DFT results

Q: What does HSE06 hybrid DFT give for SbI3Cl8 (P-1, #2)?
A: The calculated Eg (direct) is 2.21 eV.

Q: What does r2SCAN meta-GGA give for TiAl3-type Pd3In?
A: The density is 11.27 g/cm^3, the E_hull (compound itself excluded from the hull) is 6 meV atom⁻¹, the cohesive energy is 4.17 eV per atom and the N(EF) is 0.34 per eV per atom.

Task: estimate the r2SCAN meta-GGA result for Sm2Pt2Cd (P4/mbm, #127) (element: H) (remark: 4f levels left out).
Answer: mean binding energy of hydrogen in the interstices 0.16 eV per atom, volumetric strain ΔV/V0 due to filling with H 5.9 %, number of H atoms inserted per formula unit 2, ΔE vs. competing phases (H-filled host) 58 meV atom⁻¹ and volume increase per H atom 3.4 Å³

Task: estimate the r2SCAN meta-GGA result for ThZnAs2 (P3m1, #156).
Answer: mean atomic volume 26.0 Å³/atom